First-principles data

Formula  Space group  System  Functional  Remark  Electron capture barrier Eb (classical, CCD, initial charge state q = +1) [eV]
InGaZnO4  P2/m  zinc-hydrogen pair (Zn_Ga–H_i), cation-ordered cell, M = 1 μB at charge +1, M = 0 μB at charge 0  HISS  such barriers missed their lab check, and real ones can be far lower  0.79